Relaxed structures from a DFT study of these cases:
- a regular Si-Si bond with added 2 F near the interface of Si4O5N2 on Si(001)
- a regular Si-Si bond near the interface of Si4O5N2 on Si(001)

They can include metastable forms and reference structures, such as a clean host or a free molecule. Learned potentials proposed many of the starting structures, and made any amorphous part.

A periodic cell (F2H6N22O54Si154), relaxed in r2SCAN:
238
Lattice="11.5491 0 0 0 11.5491 0 -0.5436 -0.5228 28.8671" pbc="T T T"
O 10.923 7.263 0.179
Si 9.288 3.757 0.333
O 0.376 11.338 0.309
O 3.285 11.312 0.311
F 6.611 3.657 0.357
Si 10.28 11.376 0.518
Si 2.318 3.556 0.602
Si 4.924 11.232 0.616
O 5.137 5.991 0.706
Si 4.559 7.503 0.674
Si 9.463 7.423 0.997
Si 2.256 7.591 1.012
Si 5.186 3.395 1.072
Si 1.832 11.347 1.116
Si 9.506 1.775 1.749
O 5.541 8.085 1.839
Si 1.75 5.517 1.982
Si 9.533 9.549 1.97
Si 5.486 1.428 2.134
Si 9.235 5.429 2.093
Si 1.836 1.844 2.189
Si 5.334 5.338 2.253
Si 5.507 9.668 2.302
Si 1.795 9.423 2.38
Si 7.571 1.71 3.263
Si 11.323 1.873 3.349
Si 11.297 5.512 3.327
Si 7.596 9.648 3.397
Si 7.355 5.607 3.451
Si 11.316 9.445 3.516
Si 3.676 1.744 3.614
Si 3.491 5.633 3.598
Si 3.656 9.583 3.748
Si 7.469 3.64 4.742
Si 7.478 7.614 4.72
Si 7.571 -0.067 4.823
Si 11.338 3.699 4.821
Si 11.303 7.459 4.767
Si 11.338 11.461 4.752
Si 3.656 3.7 4.922
Si 3.626 7.566 4.936
Si 3.615 -0.077 5.047
Si 9.386 7.532 6.139
Si 1.633 -0.101 6.241
Si 9.467 -0.102 6.188
Si 1.696 3.682 6.227
Si 5.61 3.676 6.216
Si 9.392 3.694 6.157
Si 1.654 7.541 6.202
Si 5.608 7.558 6.192
Si 5.635 11.433 6.216
Si 9.396 5.625 7.538
Si 1.656 9.49 7.535
Si 9.43 9.483 7.508
Si 1.686 1.786 7.612
Si 5.598 1.77 7.594
Si 9.434 1.793 7.572
Si 1.709 5.626 7.577
Si 5.621 5.628 7.557
Si 5.59 9.488 7.551
Si 3.649 1.756 8.918
Si 7.512 1.763 8.942
Si 3.667 5.633 8.914
Si 7.511 5.631 8.949
Si 11.326 5.631 8.932
Si 3.613 9.497 8.861
Si 7.517 9.495 8.905
Si 11.326 9.499 8.921
Si 11.337 1.782 8.969
Si 3.633 -0.167 10.28
Si 7.504 -0.156 10.321
Si 11.349 -0.153 10.328
Si 3.662 3.679 10.261
Si 7.503 3.684 10.279
Si 11.352 3.699 10.303
Si -0.194 7.59 10.276
Si 3.636 7.6 10.251
Si 7.514 7.587 10.277
Si 9.416 3.648 11.626
Si 1.753 3.662 11.641
Si 5.578 3.688 11.631
Si 9.444 7.61 11.633
Si 5.563 7.664 11.606
Si 1.745 -0.168 11.694
Si 5.543 -0.159 11.661
Si 9.431 -0.149 11.694
Si 1.729 7.563 11.659
Si 9.465 5.619 12.85
Si 5.522 5.7 12.85
Si 5.548 1.76 13.02
Si 1.743 5.591 12.968
Si 1.734 1.758 13.066
Si 9.426 1.765 13.066
Si 1.789 9.465 13.087
Si 5.6 9.525 13.113
Si 9.433 9.496 13.082
Si 7.5 5.781 14.049
Si -0.225 5.442 14.255
Si 3.683 5.677 14.317
Si -0.195 1.711 14.447
Si 7.465 1.728 14.391
Si 3.662 1.813 14.444
Si -0.166 9.424 14.409
Si 3.701 9.46 14.535
Si 7.542 9.625 14.523
Si 7.319 3.864 15.293
Si -0.131 7.365 15.536
Si 7.521 7.55 15.604
Si -0.19 -0.232 15.821
Si 3.729 -0.1 15.826
Si -0.27 3.615 15.842
Si 3.604 3.81 15.754
Si 3.728 7.475 15.886
Si 7.618 -0.014 16.067
Si 9.062 3.86 16.753
Si 5.616 4.446 16.81
Si 9.484 7.082 16.786
Si 1.678 6.881 16.941
Si 1.743 0.169 17.04
Si 5.777 6.797 16.965
H 1.724 1.667 17.057
Si 1.698 4.37 17.078
Si 5.579 -0.044 17.318
N 9.288 5.426 17.423
Si 9.681 -0.034 17.495
O 8.299 2.757 17.78
O 1.366 7.848 18.242
O 5.365 10.104 18.215
N 5.653 1.339 18.439
O 6.037 3.95 18.355
N 9.784 7.628 18.424
O 6.289 6.961 18.523
O 9.486 10.231 18.472
O 10.238 1.123 18.556
Si 6.901 2.597 18.614
O 1.984 3.698 18.559
Si 9.714 6.001 18.957
Si 1.847 -0.063 19.378
Si 9.397 8.93 19.431
O 11.146 5.435 19.467
N 3.565 -0.113 19.625
O 3.42 8.659 19.57
Si 4.433 9.931 19.56
Si 1.811 8.368 19.701
Si 4.547 1.31 19.804
Si 7.151 7.05 19.899
N 1.05 1.478 19.968
Si 1.933 3.027 20.041
N 7.807 8.657 20.015
Si 10.871 1.32 20.059
O 7.41 2.322 20.117
N 8.504 5.916 20.14
N 1.193 9.982 20.079
N 3.494 2.513 20.584
O 1.37 7.091 20.689
O 7.567 -0.303 20.788
Si 0.461 5.689 20.826
O 10.377 9.016 20.776
O 5.422 9.696 20.818
O 10.604 -0.015 20.921
O 10.165 2.497 20.932
O 1.342 4.284 20.983
H 6.162 6.821 20.953
Si 7.028 9.744 21.065
Si 7.061 1.18 21.238
Si -0.102 10.188 21.2
N 5.381 1.145 21.353
Si 9.037 5.639 21.748
N 10.776 5.849 22.047
H 2.914 0.512 22.101
Si 3.896 1.599 22.088
O 8.635 4.154 22.247
Si 9.261 2.667 22.296
O 8.014 1.635 22.459
O 8.134 6.705 22.568
O 7.348 9.285 22.6
O 0.528 10.377 22.694
Si 7.263 7.833 23.317
O 5.67 7.457 23.356
O 10.165 2.448 23.61
O 3.975 2.027 23.661
H 1.298 4.67 23.739
Si 11.009 6.122 23.738
O 10.867 7.707 24.102
Si 1.008 10.901 24.181
N 0.904 5.394 24.326
O 3.24 8.141 24.302
O 2.516 -0.063 24.38
H 7.11 4.418 24.351
O 9.679 5.522 24.47
O 0.081 0.583 24.653
Si 4.714 7.55 24.655
Si 3.607 1.016 24.925
N 7.878 7.781 24.916
Si 10.489 1.669 24.986
N 7.101 5.073 25.119
N 0.889 9.495 25.144
Si 8.427 6.122 25.31
O 4.909 0.183 25.409
F 7.158 2.41 25.421
O 4.575 6.075 25.355
Si 10.935 8.734 25.365
O 9.798 9.876 25.443
Si 2.211 8.506 25.528
O 9.258 0.871 25.655
N 5.393 8.607 25.824
O 10.948 2.788 26.049
Si 1.428 5.519 25.974
Si 7.074 8.83 26.031
N 7.274 10.546 26.029
Si 5.736 5.226 26.128
O 3.126 1.94 26.165
O 1.846 7.065 26.175
Si 8.911 10.971 26.26
O 2.592 4.477 26.441
Si 5.887 -0.169 26.67
N 5.215 3.676 26.667
O 2.971 9.346 26.666
O 10.923 7.906 26.75
Si 6.634 2.682 26.899
N 8.905 6.154 26.942
Si 3.552 3.275 27.02
N 0.074 5.254 27.023
Si 4.454 9.024 27.188
O 6.258 1.204 27.443
Si -0.282 3.612 27.392
O 6.305 6.043 27.424
Si 10.501 6.495 27.44
O 7.474 8.382 27.545
O 7.901 3.211 27.772
Si 7.65 6.8 27.939
N 5.096 10.443 27.905
O 9.204 10.946 27.855
O 0.955 2.831 28.074
O 4.361 7.783 28.197
H 1.221 7.337 28.516
O 10.202 3.608 28.593
N 3.381 2.993 28.751

A periodic cell (F2H6N22O54Si154, charge +2), relaxed in r2SCAN:
238
Lattice="11.5491 0 0 0 11.5491 0 -0.5436 -0.5228 28.8671" pbc="T T T"
O 10.928 7.247 0.184
Si 9.286 3.747 0.311
O 0.377 11.322 0.342
O 3.291 11.3 0.345
F 6.629 3.641 0.383
Si 10.278 11.368 0.514
Si 2.325 3.537 0.59
Si 4.935 11.227 0.61
O 5.142 5.975 0.719
Si 4.57 7.491 0.672
Si 9.466 7.408 0.986
Si 2.263 7.576 1.006
Si 5.191 3.383 1.064
Si 1.834 11.333 1.129
Si 9.502 1.769 1.759
O 5.55 8.076 1.84
Si 1.75 5.503 1.989
Si 9.527 9.531 1.978
Si 5.495 1.419 2.149
Si 9.238 5.414 2.094
Si 1.834 1.84 2.208
Si 5.339 5.328 2.261
Si 5.513 9.652 2.316
Si 1.796 9.393 2.394
Si 7.577 1.698 3.272
Si 11.295 5.493 3.323
Si 11.32 1.864 3.351
Si 7.599 9.637 3.41
Si 7.363 5.589 3.454
Si 11.311 9.439 3.517
Si 3.68 1.728 3.617
Si 3.489 5.606 3.599
Si 3.654 9.562 3.755
Si 7.482 7.599 4.728
Si 7.577 -0.079 4.837
Si 7.474 3.629 4.755
Si 11.339 3.69 4.833
Si 11.31 7.444 4.77
Si 11.342 11.446 4.767
Si 3.657 3.682 4.937
Si 3.635 7.541 4.945
Si 3.625 11.45 5.058
Si 9.39 7.522 6.139
Si 1.638 -0.112 6.248
Si 9.469 -0.112 6.2
Si 1.697 3.669 6.234
Si 5.614 3.662 6.222
Si 9.396 3.682 6.165
Si 1.659 7.528 6.202
Si 5.614 7.544 6.197
Si 5.643 11.421 6.227
Si 9.405 5.615 7.54
Si 1.673 9.474 7.542
Si 9.437 9.469 7.513
Si 1.695 1.774 7.621
Si 5.601 1.76 7.604
Si 9.441 1.784 7.581
Si 1.714 5.613 7.582
Si 5.621 5.614 7.561
Si 5.598 9.475 7.557
Si 3.654 1.743 8.926
Si 7.518 1.751 8.946
Si 3.672 5.624 8.917
Si 7.517 5.623 8.946
Si 11.331 5.624 8.932
Si 3.625 9.485 8.868
Si 7.524 9.483 8.908
Si 11.332 9.487 8.92
Si 11.342 1.769 8.973
Si -0.186 -0.166 10.325
Si 3.644 -0.178 10.286
Si 7.513 -0.167 10.319
Si -0.185 3.69 10.3
Si 3.666 3.67 10.262
Si 7.509 3.676 10.274
Si -0.182 7.577 10.274
Si 3.645 7.585 10.253
Si 7.52 7.573 10.275
Si 9.424 3.636 11.621
Si 1.758 3.653 11.645
Si 5.585 3.678 11.63
Si 9.451 7.601 11.629
Si 5.573 7.652 11.609
Si 1.75 -0.18 11.698
Si 5.555 -0.172 11.665
Si 9.441 -0.163 11.687
Si 1.737 7.556 11.661
Si 9.477 5.607 12.84
Si 5.524 5.687 12.846
Si 5.558 1.753 13.016
Si 1.753 5.585 12.963
Si 1.745 1.747 13.062
Si 9.44 1.75 13.055
Si 1.801 9.453 13.089
Si 5.61 9.513 13.112
Si 9.444 9.486 13.076
Si 7.51 5.768 14.049
Si -0.217 5.431 14.256
Si 3.689 5.668 14.323
Si -0.187 1.697 14.449
Si 7.479 1.713 14.39
Si 3.67 1.801 14.447
Si -0.161 9.413 14.412
Si 3.712 9.451 14.539
Si 7.554 9.615 14.523
Si 7.324 3.849 15.285
Si -0.117 7.353 15.534
Si 7.531 7.539 15.596
Si -0.176 -0.244 15.819
Si 3.738 -0.111 15.827
Si -0.253 3.605 15.834
Si 3.615 3.797 15.75
Si 3.741 7.468 15.888
Si 7.628 -0.027 16.063
Si 9.069 3.845 16.758
Si 5.628 4.435 16.812
Si 9.494 7.065 16.791
Si 1.752 0.157 17.049
H 1.726 1.656 17.044
Si 5.79 6.789 16.97
Si 1.688 6.873 16.95
Si 1.712 4.358 17.087
Si 5.587 -0.056 17.327
N 9.3 5.409 17.419
Si 9.697 -0.047 17.505
O 8.306 2.74 17.769
O 1.37 7.842 18.24
O 5.374 10.09 18.208
O 6.054 3.938 18.348
N 5.661 1.328 18.435
N 9.789 7.613 18.42
O 6.308 6.947 18.518
O 9.495 10.212 18.462
O 10.25 1.113 18.552
Si 6.911 2.581 18.618
O 1.997 3.677 18.555
Si 9.722 5.986 18.963
Si 1.859 -0.076 19.392
Si 9.404 8.916 19.433
O 11.158 5.424 19.461
N 3.577 -0.126 19.618
O 3.43 8.644 19.559
Si 4.443 9.915 19.56
Si 1.822 8.356 19.706
Si 4.556 1.297 19.809
Si 7.159 7.037 19.905
N 1.061 1.463 19.967
Si 1.944 3.012 20.046
N 7.815 8.643 20.015
Si 10.881 1.308 20.063
O 7.424 2.306 20.114
N 8.511 5.901 20.14
N 1.204 9.97 20.083
N 3.504 2.499 20.585
O 1.379 7.077 20.685
O 7.577 -0.318 20.784
Si 0.47 5.676 20.826
O 10.389 8.999 20.771
O 5.432 9.681 20.815
O 10.61 -0.033 20.913
O 10.175 2.485 20.93
O 1.35 4.271 20.977
H 6.163 6.807 20.95
Si 7.037 9.731 21.067
Si 7.074 1.164 21.241
Si -0.095 10.173 21.202
N 5.392 1.132 21.352
Si 9.045 5.623 21.751
N 10.785 5.835 22.046
H 2.927 0.497 22.1
Si 3.909 1.585 22.092
O 8.643 4.139 22.248
Si 9.271 2.653 22.297
O 8.026 1.619 22.46
O 8.14 6.691 22.568
O 7.356 9.272 22.601
O 0.529 10.363 22.697
Si 7.27 7.82 23.317
O 5.677 7.443 23.359
O 10.178 2.434 23.608
O 3.986 2.01 23.666
H 1.315 4.663 23.742
Si 11.017 6.106 23.739
O 10.872 7.69 24.108
Si 1.011 10.886 24.183
H 7.102 4.418 24.342
N 0.911 5.38 24.331
O 3.245 8.129 24.309
O 2.521 -0.081 24.38
O 9.687 5.505 24.471
O 0.087 0.566 24.662
Si 4.718 7.537 24.654
Si 3.611 0.996 24.922
N 7.884 7.764 24.919
Si 10.495 1.655 24.982
N 7.109 5.052 25.128
N 0.894 9.481 25.15
Si 8.434 6.105 25.307
O 4.91 0.163 25.415
F 7.154 2.384 25.403
O 4.58 6.063 25.36
Si 10.94 8.719 25.366
O 9.802 9.86 25.449
Si 2.215 8.493 25.532
O 9.262 0.861 25.657
N 5.4 8.594 25.827
Si 1.435 5.508 25.975
Si 7.082 8.815 26.031
N 7.281 10.531 26.038
O 10.947 2.775 26.051
Si 5.741 5.215 26.128
O 3.131 1.92 26.168
O 1.853 7.053 26.187
Si 8.917 10.96 26.254
O 2.595 4.463 26.453
Si 5.894 -0.181 26.669
N 5.22 3.663 26.671
O 2.973 9.333 26.677
O 10.926 7.895 26.758
Si 6.636 2.664 26.877
N 8.91 6.134 26.944
Si 3.559 3.258 27.005
N 0.081 5.24 27.032
Si 4.459 9.011 27.183
O 6.261 1.194 27.445
Si -0.281 3.599 27.386
O 6.305 6.024 27.435
Si 10.505 6.481 27.437
O 7.479 8.367 27.549
O 7.899 3.195 27.762
Si 7.652 6.784 27.931
N 5.1 10.431 27.912
O 9.215 10.941 27.857
O 0.953 2.81 28.078
O 4.37 7.777 28.206
H 1.218 7.335 28.518
O 10.208 3.587 28.6
N 3.387 2.973 28.753

A periodic cell (F2H6N22O54Si154, charge +2), relaxed in r2SCAN:
238
Lattice="11.5491 0 0 0 11.5491 0 -0.5436 -0.5228 28.8671" pbc="T T T"
O 10.967 7.217 0.152
Si 9.3 3.706 0.298
O 0.389 11.318 0.321
O 3.314 11.321 0.34
F 6.673 3.945 0.466
Si 10.289 11.362 0.509
Si 2.295 3.515 0.564
Si 4.442 7.312 0.6
Si 4.945 11.332 0.62
Si 5.137 3.881 0.868
Si 2.158 7.502 0.945
O 5.114 5.702 0.991
Si 9.514 7.394 0.978
Si 1.843 11.331 1.12
Si 9.512 1.762 1.738
O 5.412 7.784 1.938
Si 9.568 9.514 1.949
Si 1.778 5.455 1.996
Si 5.44 1.781 2.101
Si 9.326 5.401 2.068
Si 1.837 1.832 2.184
Si 1.827 9.371 2.339
Si 5.516 9.579 2.361
Si 5.524 6.145 2.663
Si 7.558 1.769 3.229
Si 11.323 1.868 3.339
Si 11.34 5.491 3.369
Si 7.634 9.571 3.389
Si 11.347 9.415 3.503
Si 3.666 1.784 3.619
Si 7.577 5.629 3.574
Si 3.507 5.626 3.674
Si 3.652 9.51 3.762
Si 11.358 11.446 4.726
Si 7.536 -0.07 4.754
Si 7.494 3.621 4.792
Si 11.357 3.673 4.841
Si 11.331 7.453 4.787
Si 7.554 7.636 4.837
Si 3.645 -0.09 5.002
Si 3.675 3.687 4.979
Si 3.612 7.555 5.041
Si 9.458 -0.108 6.136
Si 1.656 -0.107 6.212
Si 9.422 3.69 6.189
Si 5.63 7.544 6.243
Si 9.459 7.54 6.218
Si 5.644 11.417 6.203
Si 1.703 3.685 6.259
Si 5.633 3.673 6.254
Si 1.635 7.538 6.271
Si 9.448 9.514 7.527
Si 5.614 1.746 7.6
Si 1.712 1.767 7.609
Si 9.444 1.767 7.564
Si 1.713 5.614 7.622
Si 5.638 5.614 7.6
Si 9.422 5.612 7.579
Si 1.67 9.51 7.553
Si 5.604 9.494 7.571
Si 3.665 1.741 8.926
Si 7.53 1.745 8.947
Si 3.678 5.624 8.944
Si 3.626 9.495 8.877
Si 7.534 9.493 8.92
Si 11.341 9.518 8.941
Si 11.352 1.762 8.962
Si 7.532 5.621 8.979
Si 11.339 5.62 8.975
Si 3.646 -0.174 10.296
Si 7.516 -0.163 10.337
Si -0.186 3.674 10.315
Si 3.675 3.661 10.275
Si 7.516 3.664 10.289
Si -0.185 7.596 10.288
Si 3.646 7.596 10.266
Si 7.527 7.584 10.293
Si -0.184 -0.149 10.35
Si 9.427 3.628 11.637
Si 5.59 3.672 11.64
Si 9.455 7.607 11.646
Si 5.574 7.659 11.617
Si 1.759 -0.172 11.711
Si 5.554 -0.168 11.673
Si 9.443 -0.156 11.708
Si 1.763 3.643 11.652
Si 1.737 7.56 11.669
Si 9.474 5.607 12.85
Si 5.529 5.689 12.851
Si 5.556 1.748 13.031
Si 1.748 5.58 12.969
Si 1.745 1.748 13.083
Si 9.434 1.754 13.082
Si 1.797 9.457 13.097
Si 5.609 9.517 13.124
Si 9.441 9.49 13.094
Si 7.507 5.769 14.049
Si -0.219 5.427 14.257
Si 3.688 5.665 14.315
Si 7.471 1.713 14.399
Si -0.158 9.413 14.415
Si -0.187 1.698 14.459
Si 3.672 1.802 14.457
Si 3.708 9.451 14.541
Si 7.549 9.618 14.53
Si 7.32 3.851 15.291
Si -0.129 7.352 15.535
Si 7.522 7.54 15.601
Si -0.185 -0.246 15.827
Si 3.735 -0.113 15.833
Si -0.266 3.604 15.848
Si 3.609 3.801 15.757
Si 3.729 7.463 15.882
Si 7.622 -0.026 16.073
Si 9.062 3.844 16.751
Si 5.62 4.436 16.81
Si 9.482 7.07 16.78
Si 1.679 6.869 16.939
Si 1.747 0.159 17.042
Si 5.773 6.788 16.96
H 1.731 1.658 17.054
Si 1.702 4.361 17.08
Si 5.583 -0.06 17.324
N 9.278 5.413 17.411
Si 9.682 -0.053 17.496
O 8.302 2.74 17.777
O 1.366 7.841 18.233
O 5.37 10.092 18.221
N 5.654 1.329 18.435
O 6.043 3.941 18.352
N 9.775 7.612 18.419
O 6.271 6.957 18.52
O 9.477 10.213 18.47
O 10.241 1.099 18.556
Si 6.903 2.586 18.612
O 1.989 3.688 18.558
Si 9.701 5.983 18.947
Si 1.848 -0.076 19.378
O 11.136 5.413 19.446
Si 9.389 8.913 19.426
N 3.565 -0.126 19.625
O 3.42 8.644 19.571
Si 4.433 9.916 19.563
Si 1.811 8.356 19.694
Si 4.546 1.298 19.796
Si 7.135 7.038 19.891
N 1.052 1.465 19.966
Si 1.931 3.014 20.038
N 7.802 8.638 20.017
Si 10.874 1.302 20.056
O 7.408 2.31 20.117
N 8.484 5.896 20.127
N 1.191 9.969 20.077
N 3.493 2.502 20.584
O 1.362 7.075 20.677
O 7.569 -0.32 20.788
Si 0.454 5.675 20.799
O 10.369 9.001 20.772
O 5.418 9.68 20.826
O 10.618 -0.023 20.942
O 10.157 2.486 20.912
O 1.331 4.272 20.978
H 6.154 6.809 20.954
Si 7.025 9.73 21.061
Si 7.058 1.163 21.231
Si -0.105 10.164 21.193
N 5.378 1.125 21.347
Si 9.019 5.616 21.725
N 10.755 5.847 22.011
H 2.895 0.507 22.099
Si 3.895 1.579 22.075
Si 9.255 2.645 22.273
O 8.635 4.136 22.253
O 8.007 1.618 22.457
O 8.125 6.67 22.583
O 7.348 9.269 22.603
O 0.521 10.306 22.702
Si 7.269 7.819 23.311
O 5.674 7.445 23.389
O 10.176 2.409 23.577
H 1.287 4.683 23.647
O 3.997 1.976 23.664
Si 10.998 6.131 23.684
O 10.869 7.713 24.072
N 0.894 5.395 24.25
Si 1.017 10.848 24.166
H 7.085 4.443 24.308
O 2.534 -0.138 24.366
O 3.261 8.147 24.354
O 9.701 5.519 24.468
O 0.098 0.537 24.641
Si 4.727 7.537 24.684
Si 3.622 0.942 24.892
Si 10.499 1.623 24.939
N 7.882 7.756 24.921
N 7.122 5.033 25.129
N 0.911 9.468 25.182
Si 8.441 6.102 25.291
O 4.909 0.105 25.414
F 7.14 2.335 25.376
O 4.594 6.063 25.399
Si 10.947 8.708 25.352
O 9.807 9.844 25.45
O 9.263 0.84 25.629
Si 2.217 8.465 25.571
Si 1.404 5.478 25.885
N 5.406 8.566 25.885
O 10.955 2.744 26.007
Si 7.095 8.796 26.047
O 3.135 1.859 26.148
Si 5.762 5.197 26.129
N 7.285 10.511 26.058
O 1.845 7.003 26.164
Si 8.926 10.949 26.25
O 2.573 4.414 26.281
N 5.216 3.643 26.649
Si 5.888 -0.215 26.675
O 10.926 7.857 26.727
Si 6.631 2.626 26.844
O 2.969 9.196 26.803
Si 3.532 3.249 26.883
N 8.908 6.103 26.934
N 0.084 5.203 26.978
Si -0.288 3.568 27.339
Si 4.487 8.962 27.253
O 6.212 1.181 27.445
Si 10.512 6.442 27.402
O 6.311 5.953 27.486
O 7.482 8.326 27.562
O 7.868 3.135 27.768
O 9.224 10.942 27.849
Si 7.672 6.745 27.94
N 5.107 10.408 27.944
O 0.926 2.769 28.054
O 4.503 7.721 28.332
H 1.226 7.258 28.425
O 10.188 3.592 28.539
N 3.342 3.114 28.636

A periodic cell (F2H6N22O54Si154), relaxed in r2SCAN:
238
Lattice="11.5491 0 0 0 11.5491 0 -0.5436 -0.5228 28.8671" pbc="T T T"
O 10.888 7.252 0.132
O 0.397 11.37 0.288
O 3.311 11.352 0.307
Si 10.298 11.413 0.473
Si 9.271 3.825 0.608
O 5.223 6.044 0.575
Si 4.597 7.539 0.646
Si 4.955 11.275 0.606
Si 2.155 3.614 0.663
Si 5.027 3.247 0.985
Si 9.449 7.427 0.972
Si 2.287 7.596 0.99
Si 1.85 11.374 1.103
Si 9.555 1.771 1.819
O 5.521 8.075 1.879
Si 9.552 9.566 1.932
Si 5.519 5.257 2.018
Si 1.778 5.558 2.031
Si 1.829 1.846 2.234
Si 9.388 5.519 2.235
Si 5.411 1.412 2.266
Si 5.532 9.682 2.279
Si 1.823 9.437 2.354
Si 7.567 1.727 3.28
Si 11.342 1.849 3.416
Si 7.408 5.604 3.433
Si 11.4 5.573 3.443
Si 7.62 9.657 3.376
Si 3.659 5.552 3.486
Si 11.339 9.451 3.492
Si 3.621 1.709 3.715
Si 3.68 9.58 3.732
Si 7.495 7.62 4.704
Si 7.573 -0.07 4.821
Si 7.489 3.649 4.75
Si 11.351 7.51 4.817
Si 11.355 11.437 4.781
Si 3.683 3.701 4.935
Si 11.37 3.702 4.859
Si 3.698 7.516 4.857
Si 3.607 11.419 5.099
Si 9.402 7.539 6.139
Si 9.469 -0.109 6.193
Si 1.728 3.691 6.249
Si 5.634 3.675 6.226
Si 9.41 3.704 6.171
Si 1.735 7.533 6.183
Si 5.634 7.559 6.18
Si 5.648 11.421 6.229
Si 1.634 11.417 6.283
Si 9.413 5.635 7.544
Si 9.436 9.48 7.517
Si 1.713 1.781 7.619
Si 5.618 1.765 7.598
Si 9.45 1.792 7.572
Si 1.734 5.635 7.586
Si 5.641 5.632 7.555
Si 1.695 9.46 7.554
Si 5.608 9.478 7.558
Si 3.671 1.753 8.925
Si 7.531 1.76 8.945
Si 3.69 5.636 8.919
Si 11.345 5.638 8.934
Si 3.641 9.494 8.879
Si 7.53 9.489 8.916
Si 11.344 9.478 8.916
Si 11.356 1.782 8.965
Si 7.527 5.635 8.952
Si -0.18 -0.161 10.316
Si 3.654 -0.167 10.288
Si 7.518 -0.158 10.324
Si -0.182 3.7 10.299
Si 3.679 3.679 10.262
Si 7.517 3.684 10.277
Si -0.185 7.586 10.288
Si 3.654 7.596 10.262
Si 7.526 7.584 10.287
Si 9.431 3.648 11.621
Si 1.766 3.662 11.637
Si 5.593 3.688 11.631
Si 9.453 7.607 11.641
Si 5.577 7.663 11.616
Si 1.759 -0.169 11.691
Si 5.56 -0.158 11.667
Si 9.451 -0.153 11.687
Si 1.741 7.562 11.662
Si 9.475 5.614 12.85
Si 5.533 5.697 12.852
Si 5.56 1.761 13.021
Si 1.751 5.589 12.967
Si 1.742 1.759 13.061
Si 9.439 1.763 13.059
Si 1.8 9.466 13.085
Si 5.611 9.527 13.117
Si 9.443 9.498 13.083
Si 7.51 5.776 14.049
Si -0.217 5.438 14.254
Si 3.69 5.677 14.313
Si -0.186 1.712 14.444
Si 7.477 1.727 14.386
Si 3.67 1.816 14.44
Si -0.155 9.424 14.404
Si 3.71 9.464 14.534
Si 7.552 9.63 14.522
Si 7.324 3.86 15.292
Si -0.126 7.365 15.529
Si 7.526 7.552 15.595
Si -0.184 -0.232 15.814
Si 3.734 -0.094 15.822
Si -0.267 3.613 15.842
Si 3.607 3.811 15.75
Si 3.731 7.477 15.879
Si 7.621 -0.01 16.066
Si 9.063 3.859 16.754
Si 5.618 4.448 16.804
Si 9.487 7.086 16.776
Si 1.681 6.88 16.934
Si 1.746 0.175 17.033
H 1.726 1.674 17.046
Si 5.778 6.801 16.952
Si 1.701 4.372 17.073
Si 5.579 -0.036 17.318
N 9.288 5.43 17.41
Si 9.683 -0.037 17.484
O 8.3 2.763 17.788
O 1.365 7.848 18.231
O 5.357 10.11 18.205
N 5.651 1.343 18.444
O 6.035 3.956 18.351
N 9.781 7.634 18.413
O 10.241 1.117 18.543
O 6.283 6.974 18.508
O 9.485 10.233 18.463
Si 6.897 2.605 18.618
O 1.988 3.703 18.554
Si 9.706 6.005 18.945
Si 1.844 -0.058 19.37
Si 9.393 8.934 19.422
O 11.139 5.439 19.453
N 3.56 -0.107 19.623
O 3.415 8.663 19.561
Si 4.426 9.936 19.552
Si 1.806 8.371 19.691
Si 4.541 1.316 19.81
Si 7.141 7.062 19.886
Si 10.869 1.319 20.047
N 1.046 1.482 19.958
Si 1.925 3.033 20.035
N 7.801 8.668 20.003
O 7.395 2.336 20.124
N 8.488 5.922 20.117
N 1.186 9.986 20.061
N 3.484 2.52 20.583
O 1.36 7.095 20.678
O 7.558 -0.289 20.785
Si 0.448 5.694 20.816
O 10.373 9.021 20.767
O 5.416 9.705 20.807
O 10.611 -0.009 20.927
O 10.146 2.502 20.896
H 6.145 6.835 20.933
O 1.327 4.288 20.974
Si 7.021 9.754 21.056
Si 7.049 1.19 21.243
Si -0.099 10.186 21.192
N 5.368 1.155 21.364
Si 9.014 5.652 21.728
N 10.755 5.856 22.026
H 2.904 0.52 22.105
Si 3.879 1.614 22.091
O 8.617 4.162 22.216
Si 9.253 2.682 22.264
O 8.006 1.65 22.462
O 8.11 6.732 22.526
O 7.328 9.294 22.588
O 0.551 10.349 22.68
O 5.629 7.488 23.349
Si 7.228 7.837 23.297
O 10.183 2.474 23.56
O 3.934 2.058 23.663
Si 10.974 6.129 23.718
H 1.216 4.632 23.762
O 10.85 7.715 24.075
Si 1.012 10.886 24.17
N 0.863 5.402 24.316
O 3.208 8.158 24.318
O 2.514 -0.061 24.395
H 7.118 4.346 24.374
O 9.634 5.526 24.433
O 0.067 0.568 24.592
Si 4.682 7.565 24.657
Si 3.595 1.035 24.928
Si 10.488 1.666 24.924
N 6.976 5.178 24.928
N 7.861 7.781 24.887
N 0.88 9.493 25.152
Si 8.362 6.117 25.253
Si 10.919 8.736 25.34
O 4.926 0.23 25.369
O 4.5 6.09 25.354
O 9.811 9.898 25.41
O 9.224 0.886 25.55
Si 2.192 8.501 25.555
N 5.38 8.627 25.817
O 11.007 2.754 25.989
Si 1.362 5.512 25.97
Si 7.071 8.812 26.01
N 7.298 10.501 25.955
Si 5.693 5.223 26.058
O 3.117 1.937 26.192
O 1.8 7.056 26.187
Si 8.908 10.996 26.206
F 7.799 3.241 26.319
O 2.517 4.457 26.424
Si 5.98 -0.117 26.569
N 5.191 3.691 26.713
O 10.873 7.893 26.716
O 2.961 9.347 26.69
N 8.848 6.131 26.891
O 6.728 1.224 27.025
Si 3.495 3.298 27.031
N -0.002 5.226 27.006
Si 4.475 9.118 27.175
Si 6.617 2.817 27.31
O 6.272 6.063 27.336
Si -0.449 3.597 27.354
Si 10.438 6.481 27.392
O 7.468 8.374 27.532
O 9.225 10.999 27.807
Si 7.614 6.781 27.903
N 5.122 10.579 27.858
O 0.655 2.831 28.249
O 9.79 3.572 28.281
O 4.437 7.925 28.251
H 1.202 7.302 28.508
F 5.38 2.03 28.643
O 7.274 3.371 28.725
N 3.174 3.074 28.765
